DFT results

## TiPtTe$_{4}$ in P2/m, at 1 gigapascals
r²SCAN+D3(BJ) results
lattice constant a: 5.929 Å
lattice constant b: 3.929 Å
lattice constant c: 6.731 Å
density: 7.979 g/cm³
mean distance to the nearest neighbour: 2.713 Å
shortest distance from Pt to its first shell of neighbours: 2.687 Å